Calculated properties

crystal, space group, theory, net magnetization [μB/atom]
RbSr2IrO5, "Immm, no. 71", DFT-r2SCAN, 0.00
KFePt3O8, Cm, DFT-r2SCAN, 0.00
Ti2MnCoIr2Al2, "P-4m2, no. 115", DFT-r2SCAN, 0.21
YZnAl, "Pnma, no. 62", DFT-r2SCAN, 0.10
Ni2Pt8Zn, "C2/m, no. 12", DFT-r2SCAN, 0.33
Cs2AcCo2O6, "R-3m, no. 166", r2SCAN+U, 0.00
MgRuZn3, "P2/m, no. 10", DFT-r2SCAN, 0.00
SrNi4As2, "Cmmm, no. 65", DFT-r2SCAN, 0.08
NiRh2S4, "Imma, no. 74", DFT-r2SCAN, 0.00
Sc4Co2RhZn, "R-3m, no. 166", DFT-r2SCAN, 0.00
Mg2FeRuP2, Ibam, DFT-r2SCAN, 0.00
Li2CuPtO4, "P2/m, no. 10", DFT-r2SCAN, 0.00